* cyclo-CH₂CH₂CH₂CH₂CH_ads at the Al/Rh-terminated RhAl(110) surface: rev-vdW-DF2 (remark: this method missed its lab check) ΔE_form (ref. CH₄(g) and H₂(g)) 3.76 eV